Simulation summary

Measurements on CaSiO3 (Pm-3m) find a density of 4.23 g/cm³ (perovskite, 298 K) and a bulk modulus of 232 GPa (cubic perovskite, extrapolated to zero pressure, with K' = 4.8, multiple-anvil P-V-T). According to DFT-r2SCAN, davemaoite (CaSiO3) [No. 221] has a shear modulus μ of 171 GPa, an E of 416 GPa, a Poisson's ratio of 0.22, a mass density of 4.24 g/cm³, a K of 244 GPa and an A^U of 0.66.